First-principles data

TiAuAl (space group P63/mmc), (11-24) surface | r2SCAN+rVV10 | surface energy 1.85 J/m²
Ca16FeSi7O32 (space group P1), (101) surface | r2SCAN | surface energy 1.02 J/m²
Cu2In2Te3S (space group C2), (20-1) surface | r2SCAN+rVV10 | surface energy 0.53 J/m²
Fe8Al (space group R-3), (11-26) surface | r2SCAN | surface energy 2.58 J/m²
Sc4Bi3Te (space group P63/mmc), (10-11) surface | r2SCAN+rVV10 | surface energy 0.98 J/m²
hexagonal CuErGe (space group #186), (10-13) surface plane | r2SCAN | surface energy 1.50 J/m²
orthorhombic Mo$_{3}$Si$_{3}$W$_{2}$ (space group #72), (301) surface plane | r2SCAN | surface energy 2.68 J/m²
tetragonal O$_{4}$SnTi (space group #113), (100) surface plane | r2SCAN+rVV10 | surface energy 1.39 J/m²
cubic Cd$_{4}$SeTe$_{3}$ (space group #215), (210) surface plane | r2SCAN+rVV10 | surface energy 0.57 J/m²
cubic RuTcV$_{2}$ (space group #225), (311) surface plane | r2SCAN | surface energy 3.11 J/m²
orthorhombic InMgZr (space group #38), (001) surface plane | r2SCAN | surface energy 1.22 J/m²
monoclinic Al$_{7}$Cu$_{8}$MnO$_{16}$ (space group #12), (31-1) surface plane | r2SCAN | surface energy 1.44 J/m²
Lu17MnAl6O36 (space group P1), (001) surface | r2SCAN | surface energy 1.58 J/m²
orthorhombic CaO$_{24}$Pb$_{7}$Ti$_{4}$Zr$_{4}$ (space group #42), (113) surface plane | r2SCAN | surface energy 1.02 J/m²
hexagonal BaPtZn (space group #194), (20-23) surface plane | r2SCAN | surface energy 0.68 J/m²
Mg4PdGa (space group F-43m), (331) surface | r2SCAN | surface energy 0.97 J/m²
trigonal O$_{6}$Ti$_{2}$Zr (space group #162), (21-31) surface plane | r2SCAN | surface energy 1.10 J/m²
monoclinic AsSb$_{3}$Te$_{6}$ (space group #11), (20-5) surface plane | r2SCAN (remark: may be polar) | surface energy 0.09 J/m²
orthorhombic Be$_{2}$MgTe$_{3}$ (space group #36), (110) surface plane | r2SCAN+rVV10 | surface energy 0.46 J/m²
trigonal Ag$_{3}$Ge$_{4}$InLa$_{12}$S$_{28}$ (space group #143), (10-12) surface plane | r2SCAN (remark: perhaps lowered by a distortion) | surface energy 0.60 J/m²
orthorhombic AlIrY (space group #62), (210) surface plane | r2SCAN | surface energy 1.41 J/m²
triclinic PtSe$_{32}$Te$_{7}$ (space group #1), (210) surface plane | r2SCAN+rVV10 (remark: perhaps lowered by a distortion) | surface energy 0.20 J/m²
rhombohedral Al$_{3}$Hf$_{2}$Zn (space group #166), (11-23) surface plane | r2SCAN | surface energy 1.93 J/m²
Ni5B2 (space group C2/c), (111) surface, no spin | RPBE | surface energy 1.99 J/m²
tetragonal B$_{4}$U (space group #127), (111) surface plane | r2SCAN | surface energy 2.30 J/m²
B19 PtV (space group #51), (111) surface plane | r2SCAN | surface energy 2.39 J/m²
Ni2AuAl (space group P4/mmm), (221) surface, no spin | r2SCAN | surface energy 1.87 J/m²
wurtzite-kesterite Ag$_{2}$S$_{4}$SiZn, (010) surface plane | r2SCAN | surface energy 0.28 J/m²
monoclinic Li$_{16}$NbO$_{48}$Ta$_{15}$ (space group #8), (021) surface plane | r2SCAN (remark: perhaps lowered by a distortion) | surface energy 0.80 J/m²
tetragonal PtZn$_{5}$Zr (space group #123), (001) surface plane | r2SCAN | surface energy 1.37 J/m²
Ruddlesden-Popper Ba$_{3}$S$_{7}$Zr$_{2}$ (space group #139), (001) surface plane | r2SCAN | surface energy 0.37 J/m²
cubic Mo$_{24}$PtW$_{7}$ (space group #225), (331) surface plane | PBEsol | surface energy 3.35 J/m²